Within r2SCAN on HSE06 geometries, the O–Nb complex (O_i–Nb_Hf) in monoclinic hafnium dioxide (P21/c) (charge 0, spin 1/2, about C1 symmetry, nucleus: Nb with 7 O at 1.93 to 2.33 Å, part of the defect, 3.66 Å from the atom with the most spin) (remark: not checked against measurements; this charge is never the stable one) is found to have a quadrupole coupling eQVzz/h of ⁹³Nb of -74.2 MHz.